Simulation summary

| compound | system | method | remark | (+/0) thermodynamic transition level below the conduction band edge [eV] | (0/-) thermodynamic transition level below the conduction band edge [eV] | (+/-) thermodynamic transition level above the valence band edge [eV] | (+/0) thermodynamic transition level above the valence band edge [eV] | (0/-) thermodynamic transition level above the valence band edge [eV] |
|---|---|---|---|---|---|---|---|---|
| one N atom replacing one O atom in a-InGaZnO4 | at an O site originally bonded to Ga at 1.85 Å, Zn at 2.05 Å, In at 2.16 Å, In at 2.55 Å | HSE06 (relaxed in HSE06) | a learned potential made the glass; not checked against measurements, and a related check on crystals missed; one site in one model | 0.88 | 0.86 | 1.53 | 1.52 | 1.54 |